Sr2Cu3Au in No. 191
functional: r2SCAN
formation energy from the elements: -0.26 eV per atom

NaNbS3 in R-3
functional: r2SCAN+rVV10
formation energy from the elements: -1.17 eV per atom

Co5Al3O12 in C2/m
functional: r2SCAN+U
formation energy from the elements: -1.92 eV per atom

B2O3 in C2/c
functional: r2SCAN+rVV10
formation energy from the elements: -2.54 eV per atom
measured: B2O3 (phase not stated): formation enthalpy -1273.5 kJ/mol (298.15 K)